According to DFT-r2SCAN, Ca4YO(BO3)3 (Cm) has a magnetic moment of 0.00 Bohr magnetons per atom.
At the r2SCAN+rVV10 level, Ba2GeP2 (No. 14) shows a magnetic moment of 0.00 Bohr magnetons per atom.
At the DFT-r2SCAN level, Sr2AsF (No. 62) shows a magnetic moment of 0.00 Bohr magnetons per atom.
At the r2SCAN+U level, Na3W2O7 (No. 139) shows a magnetic moment of 0.04 Bohr magnetons per atom.